DFT results

We ran optB88-vdW//rev-vdW-DF2 on cyclo[CH(CH(CH3)2)CH2CH2CH(CH3)CH2CH2] adsorbed on Ru(10-11) (remark: the same calculation in rev-vdW-DF2 missed its lab check) and found that its adsorption energy (negative if bound) is -1.39 eV and its formation energy (against CH4(g) and H2(g)) is 4.85 eV.

We ran r2SCAN+rVV10 on m-ZrO₂ (space group P21/c) with substitutional Y at 12.5% and Si at 6.25% of cation sites plus charge-compensating vacancies at 3.12% of O sites (fully relaxed Zr₂₆Y₄Si₂O₆₂ supercell, one special quasi-random structure) (remark: the monoclinic phase is strongly distorted) and found that its monoclinic angle is 98.8 degrees and its volume per cation site is 35.63 Å³.

We ran one-shot HSE06 on r2SCAN+rVV10 orbitals and geometries on a freestanding Hf₀.₅Zr₀.₅O₂ membrane with (111) faces and 5 cation layers, derived from the centrosymmetric Pbcn polymorph (indices in the a, b, c = 4.9, 5.7, 5.2 Å setting, Hf/Zr alternating plane by plane, after adsorption of 4 H₂O per side per 48 Å² cell) (remark: not checked against measurements; some molecules are loosely bound and turn easily; sensitive to the arrangement of H) and found that its change in ionisation energy from the bare film (from the bulk band edge, mean of both faces) is -0.72 eV.

We ran scalar-relativistic Hartree-Fock on a free pair of neutral neon and palladium atoms (lowest-energy state found, zero impact parameter, as a function of c.m. collision energy) (remark: not checked against measurements) and found that its distance of closest approach (at 1000 eV) is 0.4848 Å and its distance of closest approach (at 3000 eV) is 0.318 Å.

We ran r²SCAN on Ge (Fd-3m) with Sn on 3.12% of the Ge sites (1.4×10²¹ cm⁻³) (periodic array of neutral dopants, at the undoped r2SCAN lattice, no spin-orbit coupling, conduction band edge taken at L) (remark: not checked against measurements) and found that its dopant scattering potential for electrons (rms matrix element times cell volume, between states 1.11 Å⁻¹ apart and 0.03 eV from the band edge) is 35 eV Å³.

When the gas-phase dissociative electron attachment e⁻ + NMe2Pr → nPr⁻ + NMe2 (parent molecule: N,N-dimethylpropylamine) is calculated with B2GP-PLYP-D3(BJ)//ωB97X-D3(BJ) (remark: not checked against measurements), the thermochemical threshold energy at 0 K is 3.34 eV.

We ran B3LYP-D4/C-PCM on the first transition state in the aqueous oxidation of the Si-Si bond of SiF-Si across the dimer of a nine-atom cage cut from Si(100) and capped with H (a cluster model of silicon) by peracetic acid (3 further explicit waters, etchant at 1 mol/L, multistep oxidation; at this point: Si-O forms and H transfer) and found that its Si-Si distance (bond to the leaving group) is 2.392 Å, its magnitude of the imaginary frequency is 297 cm-1, its Si-O distance (forming bond) is 2.121 Å and its angle between the forming bond and the bond to the leaving group is 79 degrees.

We ran ωB97M-V/SMD//B3LYP-D4 on the aqueous cleavage of the Hf-O bond of Hf(OH)3-OAl(OH)2(H2O) (a cluster model of doped or mixed HfO2) by F⁻ (3 further explicit waters, etchant at 1 mol/L, a path on which the metal first binds the new group) (remark: this method missed its lab check; the change with temperature is unreliable; the metal has fewer neighbors than in many solids, so may react far more easily than its film; the metal may hold too few waters; ωB97M-V's barriers on metals are below measured ones; forms with a further bridge, which can be much lower, were left out) and found that its Gibbs energy barrier at 80 °C (largest rise from the reactants or any minimum reached first) is 58.5 kJ/mol and its log10 of the Eyring rate per bond in s⁻¹ (80 °C, 1 mol/L of etchant) is 4.2.

When the reaction Ni(iPr-dad)2(g) + SiH3N(CH3)2(g) → NiSi(s) + CH3NCH2(g) + 10/3 CH3CCH(g) + 2 CH3CN(g) + 2 HCN(g) + 22/3 H2(g) (iPr-dad: 1,4-diisopropyl-1,4-diazabutadiene) is calculated with rev-vdW-DF2 (remark: this method missed its lab check, putting depositions too far uphill), the electronic reaction energy is 13.87 eV, the reaction free energy with each gas at 1 bar (200 °C) is 1.97 eV, the reaction free energy with each gas at 1 bar (300 °C) is -0.09 eV and the reaction free energy with each gas at 1 bar (400 °C) is -2.16 eV.

When a free pair of neutral osmium and lead atoms (lowest-energy electronic solution found, vs. two non-interacting atoms) is calculated with scalar-relativistic LDA (remark: not checked against measurements; lacks spin-orbit coupling, which matters here), the interaction energy (2 Å apart) is -0.453 eV, the interaction energy (2.2 Å apart) is -3.600 eV and the interaction energy (2.4 Å apart) is -4.481 eV.

When the gas-phase reaction Al(CH3CH(CH2)CH3)2(dmap) → Al(CH3NCH2CH(CH3)O)(CH3CH(CH2)CH3)2 + CH3 (dmap: 1-dimethylamino-2-propoxide) is calculated with a collision-limit estimate on ωB97M-V//PBE0-D3(BJ) with Lindemann falloff (remark: not checked against measurements), the log10 of an upper bound on the rate constant in s⁻¹ (300 °C, in 100 Pa of N2) is -9.9.

We ran HSE06 on the Σ67 (337)[1-10] symmetric tilt grain boundary in diamond-cubic Ge (remark: not checked against measurements; a lower structure may exist; may depend on the cell's size) and found that its work of separation is 1.62 J/m².

When gaseous Zn(GeH3)Cl (name: chloro(germyl)zinc) is calculated with ωB97M-V//ωB97X-D3(BJ), the root-mean-square radius of the extra electron's orbital in the relaxed anion is 2.4 Å.

We ran harmonic transition-state theory on optB88-vdW//rev-vdW-DF2 on the reaction CHNH* → CNH* + H* on Al/Ir-terminated IrAl(110) (remark: the same calculation in rev-vdW-DF2 missed its lab check on barriers) and found that its log10 of the forward rate constant in s⁻¹ (200 °C) is 2.4, its log10 of the forward rate constant in s⁻¹ (300 °C) is 4.3, its log10 of the forward rate constant in s⁻¹ (400 °C) is 5.7 and its log10 of the backward rate constant in s⁻¹ (300 °C, per site at unit coverages) is -1.1.

When gaseous NbMe4 (name: tetramethylniobium) is calculated with ωB97M-V without VV10//ωB97X-D3(BJ) (remark: not checked against measurements), the mean static electronic polarizability is 15.4 Å³.

When the breakup of surface-bound Si₂H₆ into an adsorbed SiH₃SiH₂ fragment and one hydrogen adatom on the scandium/silicon-terminated (010) face of ScSi (c the shortest axis, b the longest) is calculated with rev-vdW-DF2 (remark: this method missed its lab check), the activation barrier from the adsorbed reactant is 0.22 eV and the energy of the transition state relative to the gas-phase reactant is -1.62 eV.